When the reaction HfCl4 → HfCl3* + Cl* at a full inhibitor layer of trichloro(propyl)silane (bound by Si(nPr)Cl3 → SiC3H7Cl2* + Cl*; 2.0 per nm²), less one molecule per cell, on clean (111) facet of Cu (1.48 nm² supercell, gas pressure 10 Pa) is calculated with transition-state theory on r2SCAN+rVV10 (remark: not checked against measurements; with estimated vibrations), the Arrhenius activation energy of the reaction from the adsorbed state at 250 °C is 0.37 eV, the log₁₀ of the Arrhenius prefactor for the surface reaction starting from the adsorbed state, in s⁻¹, at 250 °C is 13.1, the decadic logarithm of the rate coefficient in s⁻¹ for reaction out of the adsorbed state at 250 °C is 9.5, the base-10 logarithm of the reverse rate coefficient in s⁻¹ at 250 °C is 9.8 and the log10 of the forward turnover frequency in s⁻¹ at 250 °C, neglecting the reverse reaction is 4.1.
When the reaction O-H* + Ru(chd)(CO)3 → O-Ru(CO)3(chd·H)* (Ru(chd)(CO)3 = tricarbonyl(1,3-cyclohexadiene)ruthenium) on methyl-terminated amorphous SiO2 with residual OH (2.8 Si-CH3 and 1.4 OH per nm²), a model of SiOCH (1.45 nm² supercell, gas pressure 10 Pa) is calculated with transition-state theory on HSE06-D3(BJ)//r2SCAN+rVV10 (remark: r2SCAN+rVV10 missed its lab check on sticking probabilities; one patch of a glass that a learned potential made; the slab may have a lower form), the Arrhenius activation energy of the reaction from the adsorbed state at 250 °C is 1.28 eV, the decadic logarithm of the rate coefficient in s⁻¹ for reaction out of the adsorbed state at 250 °C is -0.6, the base-10 logarithm of the reverse rate coefficient in s⁻¹ at 250 °C is 4.3 and the log10 of the forward turnover frequency in s⁻¹ at 250 °C, neglecting the reverse reaction is -8.7.